At the ωB97X-D3(BJ) level, gaseous SnClI3⁺ (doublet, cation of: chlorotriiodotin) shows a largest ∠I–Sn–I of 118 °.